{"compound": "Cr adatom on free-standing O-doped 1H-MoS2 monolayer (one upper-face S replaced by O)", "method": "rev-vdW-DF2 on r2SCAN+rVV10 geometries", "remark": "not checked against measurements; the path crosses beside the opening; assumes that the spin changes freely", "through-layer migration barrier for an atom landing on the upper face, relative to its landing site [eV]": 2.35, "energy barrier for penetration through the sheet from below, measured from the landing site [eV]": 2.21, "through-plane migration barrier across the sheet from the deepest site [eV]": 2.46}
{"compound": "single W atom on Se-deficient freestanding monolayer 1T-HfSe2, with a closest pair of Se atoms removed from the top and bottom surfaces", "method": "RPBE on r2SCAN+rVV10 geometries", "remark": "not checked against measurements; may not be converged; the empty opening is metastable; assumes that the spin changes freely", "through-plane migration barrier across the sheet from the landing site [eV]": 1.17}
{"compound": "single Bi atom on freestanding 1H-WS2 monolayer with two adjacent S column vacancies (four S atoms missing)", "method": "r2SCAN+rVV10", "remark": "not checked against measurements", "through-plane migration barrier across the sheet from the landing site [eV]": 4.63}
{"compound": "Ir single atom on defective free-standing 1H-MoSe2 monolayer with one missing Mo atom", "method": "r2SCAN+rVV10", "remark": "not checked against measurements; a trap on the path costs more to leave; leaving the opening costs more", "through-plane migration barrier across the sheet from the landing site [eV]": 0.12}
{"compound": "one Zn atom on free-standing graphene bearing a double vacancy with 4 rim substitutions alternating between N and O", "method": "RPBE on r2SCAN+rVV10 geometries", "remark": "not checked against measurements; a trap on the path costs more to leave; leaving the opening costs more", "through-plane migration barrier across the sheet from the landing site [eV]": 0.00}
{"compound": "one tin atom on free-standing monolayer 1H-MoS2 with a vacancy of one molybdenum and three of its sulfur neighbours (cut from the upper face)", "method": "HSE06+rVV10 on r2SCAN+rVV10 geometries", "remark": "not checked against measurements; leaving the opening costs more", "through-layer migration barrier for an atom landing on the upper face, relative to its landing site [eV]": 0.38, "energy barrier for penetration through the sheet from below, measured from the landing site [eV]": 0.47}
{"compound": "one Ir atom on free-standing graphene with a single C vacancy whose 3 rim atoms are replaced by N", "method": "r2SCAN+rVV10", "remark": "not checked against measurements; assumes that the spin changes freely; leaving the opening costs more", "through-plane migration barrier across the sheet from the landing site [eV]": 2.23}
{"compound": "one Re atom on substrate-free monolayer 1H-MoS2 with a Mo-centred vacancy complex that includes all six S neighbours, three from each face", "method": "HSE06+rVV10 on r2SCAN+rVV10 geometries", "remark": "not checked against measurements; the empty opening is metastable; a trap on the path costs more to leave; leaving the opening costs more", "through-plane migration barrier across the sheet from the landing site [eV]": 0.49}
{"compound": "one Ag atom on free-standing monolayer 1H-WS2 with two S vacancies, one in each face and as close as they can be", "method": "r2SCAN+rVV10", "remark": "not checked against measurements", "through-plane migration barrier across the sheet from the landing site [eV]": 5.05}
{"compound": "one Co atom on free-standing graphene with a single C vacancy whose 3 rim atoms are replaced by N", "method": "RPBE on r2SCAN+rVV10 geometries", "remark": "not checked against measurements; leaving the opening costs more", "through-plane migration barrier across the sheet from the landing site [eV]": 1.78}
{"compound": "single Co atom on freestanding pristine monolayer GaS", "method": "HSE06+rVV10 on r2SCAN+rVV10 geometries", "remark": "not checked against measurements; a trap on the path costs more to leave", "through-plane migration barrier across the sheet from the landing site [eV]": 0.38}
{"compound": "Mg adatom on free-standing graphene with a H-passivated six-atom pore (one ring missing), one H on each of the 6 rim atoms", "method": "RPBE on r2SCAN+rVV10 geometries", "remark": "not checked against measurements", "through-plane migration barrier across the sheet from the landing site [eV]": 2.30}
{"compound": "one Hf atom on a substrate-free 1H-MoS2 single layer with an isolated S vacancy in the upper atomic plane of S", "method": "r2SCAN+rVV10", "remark": "not checked against measurements; from below, a trap on the path costs more to leave", "through-layer migration barrier for an atom landing on the upper face, relative to its landing site [eV]": 5.08, "energy barrier for penetration through the sheet from below, measured from the landing site [eV]": 1.80}
{"compound": "one Li atom on free-standing graphene with a single C vacancy, at 4% biaxial tension", "method": "rev-vdW-DF2 on r2SCAN+rVV10 geometries", "remark": "not checked against measurements", "through-plane migration barrier across the sheet from the landing site [eV]": 1.74}
{"compound": "one Au atom on suspended graphene containing a single C vacancy", "method": "r2SCAN+rVV10", "remark": "not checked against measurements", "through-plane migration barrier across the sheet from the landing site [eV]": 2.57}
{"compound": "single Cr atom on freestanding pristine monolayer GaSe", "method": "RPBE on r2SCAN+rVV10 geometries", "remark": "not checked against measurements; a trap on the path costs more to leave", "through-plane migration barrier across the sheet from the landing site [eV]": 0.65}
{"compound": "one Pt atom on defect-free freestanding single-layer 1T-SnS2", "method": "rev-vdW-DF2 on r2SCAN+rVV10 geometries", "remark": "not checked against measurements", "through-plane migration barrier across the sheet from the landing site [eV]": 2.25}
{"compound": "free-standing monolayer 1H-MoS2 with a 21.8°, Mo-Mo-bonded 5-7 tilt boundary and one adsorbed Ir atom", "method": "r2SCAN+rVV10", "remark": "not checked against measurements; assumes that the spin changes freely; leaving the opening costs more", "through-plane migration barrier across the sheet from the landing site [eV]": 1.11, "through-plane migration barrier across the sheet from the deepest site [eV]": 1.19}
{"compound": "one Li atom on a substrate-free 1H-NbS2 single layer with an isolated S vacancy in the upper atomic plane of S", "method": "r2SCAN+rVV10 on rev-vdW-DF2 geometries", "remark": "not checked against measurements; from below, a trap on the path costs more to leave; noisy, as this method makes the sheet falsely magnetic", "through-layer migration barrier for an atom landing on the upper face, relative to its landing site [eV]": 3.50, "energy barrier for penetration through the sheet from below, measured from the landing site [eV]": 3.28}
{"compound": "lone manganese atom on a free-standing one-layer 1H-WSe2 membrane with one vacant Se column (two Se atoms missing)", "method": "r2SCAN+rVV10", "remark": "not checked against measurements; assumes that the spin changes freely", "through-plane migration barrier across the sheet from the landing site [eV]": 2.77}
{"compound": "one Mg atom on free-standing monolayer 1H-MoSe2 with one Se vacancy in the upper face", "method": "HSE06+rVV10 on r2SCAN+rVV10 geometries", "remark": "not checked against measurements; assumes that the spin changes freely", "through-layer migration barrier for an atom landing on the upper face, relative to its landing site [eV]": 4.25, "energy barrier for penetration through the sheet from below, measured from the landing site [eV]": 2.80}
{"compound": "Bi single atom + V_Se(top) in free-standing 1T-HfSe2 monolayer", "method": "RPBE on r2SCAN+rVV10 geometries", "remark": "not checked against measurements; may not be converged", "through-layer migration barrier for an atom landing on the upper face, relative to its landing site [eV]": 3.88, "energy barrier for penetration through the sheet from below, measured from the landing site [eV]": 1.86}
{"compound": "isolated W atom on free-standing monolayer 1H-MoS2 with one Nb-for-Mo substitution", "method": "HSE06+rVV10 on r2SCAN+rVV10 geometries", "remark": "not checked against measurements; the path crosses beside the opening; a trap on the path costs more to leave; assumes that the spin changes freely", "through-plane migration barrier across the sheet from the landing site [eV]": 1.52}
{"compound": "one Cu atom on free-standing monolayer 1H-MoS2 with Nb in place of one Mo", "method": "rev-vdW-DF2 on r2SCAN+rVV10 geometries", "remark": "not checked against measurements", "through-plane migration barrier across the sheet from the landing site [eV]": 4.76}